Task: estimate the r2SCAN result for Ba₂SeH₂ [I4/mmm, #139] (-1% biaxial strain in the (100) plane).
Answer: V/N 24.0 Å3/atom

Q: What does r2SCAN give for ordered Ga₀.₄Al₀.₆Sb [I4̄m2, #119]?
A: The V/N is 29.2 Å3/atom.

Q: What does PBEsol give for Zn₂Ni₃In [R3̄m, #166]?
A: The V/N is 13.9 Å3/atom.

Q: What does Stillinger-Weber (force field) give for ordered Hg₀.₂₅Zn₀.₇₅Se₀.₂₅Te₀.₇₅ [R3m, #160] (at 2 GPa)?
A: The V/N is 27.1 Å3/atom.